Computed values

Calculations on Zr₂CoN (Cmcm) with r²SCAN yield a plasma frequency of 3.61 eV, a rms Fermi velocity of 4.24 ×10⁵ m/s, a resistivity times mean free path of 17.1 ×10⁻¹⁶ Ω m², a lowest plasma frequency of 1.63 eV, a highest plasma frequency of 4.29 eV and a resistivity times mean free path along best axis of 12.3 ×10⁻¹⁶ Ω m².
With r²SCAN, we obtain for Ni3AgO (Pm-3m) a plasma frequency of 3.13 eV, a rms Fermi velocity of 2.95 ×10⁵ m/s and a resistivity times mean free path of 15.6 ×10⁻¹⁶ Ω m².
With r²SCAN, we obtain for Sr₂Pd₃AlSn₄ (P4̄m2) a plasma frequency of 4.68 eV, a rms Fermi velocity of 7.03 ×10⁵ m/s, a resistivity times mean free path of 16.2 ×10⁻¹⁶ Ω m², a lowest plasma frequency of 3.38 eV, a highest plasma frequency of 5.22 eV and a resistivity times mean free path along best axis of 13.3 ×10⁻¹⁶ Ω m².
With r²SCAN, we obtain for Pd₂AgAu (R3m) a plasma frequency of 5.47 eV, a rms Fermi velocity of 5.26 ×10⁵ m/s, a resistivity times mean free path of 9.84 ×10⁻¹⁶ Ω m², a lowest plasma frequency of 4.62 eV, a highest plasma frequency of 5.85 eV and a resistivity times mean free path along best axis of 8.01 ×10⁻¹⁶ Ω m².
Calculations on Y₃Mg₄Cu₄ (Immm) with r²SCAN yield a plasma frequency of 4.14 eV, a rms Fermi velocity of 4.44 ×10⁵ m/s, a resistivity times mean free path of 14.1 ×10⁻¹⁶ Ω m², a lowest plasma frequency of 3.66 eV, a highest plasma frequency of 4.56 eV and a resistivity times mean free path along best axis of 10.8 ×10⁻¹⁶ Ω m².
With r²SCAN, we obtain for ErNiSi₂ (Cmcm) a plasma frequency of 4.80 eV, a rms Fermi velocity of 6.47 ×10⁵ m/s, a resistivity times mean free path of 14.7 ×10⁻¹⁶ Ω m², a lowest plasma frequency of 3.92 eV, a highest plasma frequency of 5.24 eV and a resistivity times mean free path along best axis of 12.4 ×10⁻¹⁶ Ω m².
With r²SCAN, we obtain for W2MoNiB3 (Cmcm) a plasma frequency of 4.05 eV, a rms Fermi velocity of 4.71 ×10⁵ m/s, a resistivity times mean free path of 15.2 ×10⁻¹⁶ Ω m², a lowest plasma frequency of 3.78 eV, a highest plasma frequency of 4.23 eV and a resistivity times mean free path along best axis of 13.8 ×10⁻¹⁶ Ω m².
With r²SCAN, we obtain for Ca2Au4AlSi3 (P-4m2) a plasma frequency of 5.58 eV, a rms Fermi velocity of 7.98 ×10⁵ m/s, a resistivity times mean free path of 13.2 ×10⁻¹⁶ Ω m², a lowest plasma frequency of 5.56 eV, a highest plasma frequency of 5.58 eV and a resistivity times mean free path along best axis of 12.9 ×10⁻¹⁶ Ω m².
Calculations on HfZr3W8 (R3m) with r²SCAN yield a plasma frequency of 4.51 eV, a rms Fermi velocity of 6.11 ×10⁵ m/s, a resistivity times mean free path of 16.2 ×10⁻¹⁶ Ω m², a lowest plasma frequency of 4.46 eV, a highest plasma frequency of 4.53 eV and a resistivity times mean free path along best axis of 16.0 ×10⁻¹⁶ Ω m².
With r²SCAN, we obtain for Nb₃Ir₂Pd (P4/mmm) a plasma frequency of 6.20 eV, a rms Fermi velocity of 5.39 ×10⁵ m/s, a resistivity times mean free path of 7.42 ×10⁻¹⁶ Ω m², a lowest plasma frequency of 4.76 eV, a highest plasma frequency of 6.81 eV and a resistivity times mean free path along best axis of 6.21 ×10⁻¹⁶ Ω m².
With r²SCAN, we obtain for ScCuB (Cmcm) a plasma frequency of 4.13 eV, a rms Fermi velocity of 5.15 ×10⁵ m/s, a resistivity times mean free path of 16.0 ×10⁻¹⁶ Ω m², a lowest plasma frequency of 1.88 eV, a highest plasma frequency of 5.07 eV and a resistivity times mean free path along best axis of 11.2 ×10⁻¹⁶ Ω m².
Calculations on MgMnInS₄ (Imma) with r²SCAN yield a plasma frequency of 1.51 eV, a rms Fermi velocity of 3.47 ×10⁵ m/s, a resistivity times mean free path of 77.3 ×10⁻¹⁶ Ω m², a lowest plasma frequency of 1.27 eV, a highest plasma frequency of 1.79 eV and a resistivity times mean free path along best axis of 59.9 ×10⁻¹⁶ Ω m².
Calculations on antiperovskite Nd₃InN (Pm3̄m) with r²SCAN yield a plasma frequency of 3.19 eV, a rms Fermi velocity of 5.26 ×10⁵ m/s and a resistivity times mean free path of 25.4 ×10⁻¹⁶ Ω m².
Calculations on Mg8Rh2Zn (C2/m) with r²SCAN yield a plasma frequency of 4.61 eV, a rms Fermi velocity of 7.33 ×10⁵ m/s, a resistivity times mean free path of 18.1 ×10⁻¹⁶ Ω m², a lowest plasma frequency of 3.85 eV, a highest plasma frequency of 5.16 eV and a resistivity times mean free path along best axis of 14.8 ×10⁻¹⁶ Ω m².
With r²SCAN, we obtain for HfCo₂SiC (Cmcm) a plasma frequency of 1.80 eV, a rms Fermi velocity of 2.16 ×10⁵ m/s, a resistivity times mean free path of 35.5 ×10⁻¹⁶ Ω m², a lowest plasma frequency of 1.49 eV, a highest plasma frequency of 2.00 eV and a resistivity times mean free path along best axis of 29.3 ×10⁻¹⁶ Ω m².
Calculations on Sc₃Zn₇Ga₄ (C2/m) with r²SCAN yield a plasma frequency of 3.42 eV, a rms Fermi velocity of 4.91 ×10⁵ m/s, a resistivity times mean free path of 22.3 ×10⁻¹⁶ Ω m², a lowest plasma frequency of 2.87 eV, a highest plasma frequency of 4.00 eV and a resistivity times mean free path along best axis of 16.7 ×10⁻¹⁶ Ω m².
Calculations on Ba2Ni3 (P-3m1) with r²SCAN+rVV10 yield a plasma frequency of 2.70 eV, a rms Fermi velocity of 3.17 ×10⁵ m/s, a resistivity times mean free path of 24.7 ×10⁻¹⁶ Ω m², a lowest plasma frequency of 1.99 eV, a highest plasma frequency of 2.99 eV and a resistivity times mean free path along best axis of 20.3 ×10⁻¹⁶ Ω m².
Calculations on Ti₂BC (Cmcm) with r²SCAN yield a plasma frequency of 3.73 eV, a rms Fermi velocity of 3.93 ×10⁵ m/s, a resistivity times mean free path of 14.4 ×10⁻¹⁶ Ω m², a lowest plasma frequency of 3.09 eV, a highest plasma frequency of 4.56 eV and a resistivity times mean free path along best axis of 9.80 ×10⁻¹⁶ Ω m².
With r²SCAN, we obtain for LaMg₃Ga₂ (C2/m) a plasma frequency of 3.15 eV, a rms Fermi velocity of 5.14 ×10⁵ m/s, a resistivity times mean free path of 26.9 ×10⁻¹⁶ Ω m², a lowest plasma frequency of 2.98 eV, a highest plasma frequency of 3.35 eV and a resistivity times mean free path along best axis of 23.5 ×10⁻¹⁶ Ω m².
Calculations on HfZrP₂ (P6₃mc) with r²SCAN yield a plasma frequency of 3.22 eV, a rms Fermi velocity of 4.97 ×10⁵ m/s, a resistivity times mean free path of 25.9 ×10⁻¹⁶ Ω m², a lowest plasma frequency of 2.42 eV, a highest plasma frequency of 3.56 eV and a resistivity times mean free path along best axis of 22.1 ×10⁻¹⁶ Ω m².
Calculations on La₃ScO (Pm3̄m) with r²SCAN+rVV10 yield a plasma frequency of 4.12 eV, a rms Fermi velocity of 4.56 ×10⁵ m/s and a resistivity times mean free path of 13.7 ×10⁻¹⁶ Ω m².
With r²SCAN, we obtain for NdNiGe₂ (Cmcm) a plasma frequency of 4.35 eV, a rms Fermi velocity of 5.63 ×10⁵ m/s, a resistivity times mean free path of 15.9 ×10⁻¹⁶ Ω m², a lowest plasma frequency of 3.38 eV, a highest plasma frequency of 4.78 eV and a resistivity times mean free path along best axis of 13.5 ×10⁻¹⁶ Ω m².
Calculations on La₃Mg₇Zn₄ (C2/m) with r²SCAN yield a plasma frequency of 2.57 eV, a rms Fermi velocity of 2.96 ×10⁵ m/s, a resistivity times mean free path of 25.1 ×10⁻¹⁶ Ω m², a lowest plasma frequency of 2.07 eV, a highest plasma frequency of 3.12 eV and a resistivity times mean free path along best axis of 17.5 ×10⁻¹⁶ Ω m².
Calculations on ZrAgAuIn (F4̄3m) with r²SCAN yield a plasma frequency of 4.95 eV, a rms Fermi velocity of 7.22 ×10⁵ m/s and a resistivity times mean free path of 14.7 ×10⁻¹⁶ Ω m².
Calculations on TlCoTc₂O₈ (C2/m) with r²SCAN+U yield a plasma frequency of 0.59 eV, a rms Fermi velocity of 1.02 ×10⁵ m/s, a resistivity times mean free path of 158 ×10⁻¹⁶ Ω m², a lowest plasma frequency of 0.46 eV, a highest plasma frequency of 0.72 eV and a resistivity times mean free path along best axis of 115 ×10⁻¹⁶ Ω m².
Calculations on CaLaCuSi3 (Fmmm) with r²SCAN yield a plasma frequency of 3.16 eV, a rms Fermi velocity of 4.49 ×10⁵ m/s, a resistivity times mean free path of 23.5 ×10⁻¹⁶ Ω m², a lowest plasma frequency of 2.30 eV, a highest plasma frequency of 3.76 eV and a resistivity times mean free path along best axis of 16.8 ×10⁻¹⁶ Ω m².
Calculations on Y₂Co₃Ge₅ (Ibam) with r²SCAN yield a plasma frequency of 2.67 eV, a rms Fermi velocity of 3.04 ×10⁵ m/s, a resistivity times mean free path of 23.0 ×10⁻¹⁶ Ω m², a lowest plasma frequency of 2.50 eV, a highest plasma frequency of 2.80 eV and a resistivity times mean free path along best axis of 22.2 ×10⁻¹⁶ Ω m².
Calculations on PdAl₆ (Cmcm) with r²SCAN yield a plasma frequency of 6.53 eV, a rms Fermi velocity of 8.31 ×10⁵ m/s, a resistivity times mean free path of 10.3 ×10⁻¹⁶ Ω m², a lowest plasma frequency of 5.35 eV, a highest plasma frequency of 7.12 eV and a resistivity times mean free path along best axis of 8.87 ×10⁻¹⁶ Ω m².
With r²SCAN, we obtain for LaIrPdGe2 (P4/nmm) a plasma frequency of 4.17 eV, a rms Fermi velocity of 5.84 ×10⁵ m/s, a resistivity times mean free path of 17.2 ×10⁻¹⁶ Ω m², a lowest plasma frequency of 2.58 eV, a highest plasma frequency of 4.77 eV and a resistivity times mean free path along best axis of 13.0 ×10⁻¹⁶ Ω m².
Calculations on LaPd2Pt (P4/mmm) with r²SCAN yield a plasma frequency of 4.66 eV, a rms Fermi velocity of 7.96 ×10⁵ m/s, a resistivity times mean free path of 18.6 ×10⁻¹⁶ Ω m², a lowest plasma frequency of 4.44 eV, a highest plasma frequency of 5.08 eV and a resistivity times mean free path along best axis of 16.1 ×10⁻¹⁶ Ω m².
With r²SCAN, we obtain for V₁₃Mo₃ (Amm2) a plasma frequency of 6.30 eV, a rms Fermi velocity of 3.90 ×10⁵ m/s, a resistivity times mean free path of 5.16 ×10⁻¹⁶ Ω m², a lowest plasma frequency of 6.25 eV, a highest plasma frequency of 6.37 eV and a resistivity times mean free path along best axis of 4.96 ×10⁻¹⁶ Ω m².
Calculations on Ca₂MgAu₂ (C2/m) with r²SCAN yield a plasma frequency of 4.06 eV, a rms Fermi velocity of 5.52 ×10⁵ m/s, a resistivity times mean free path of 18.2 ×10⁻¹⁶ Ω m², a lowest plasma frequency of 3.84 eV, a highest plasma frequency of 4.19 eV and a resistivity times mean free path along best axis of 17.1 ×10⁻¹⁶ Ω m².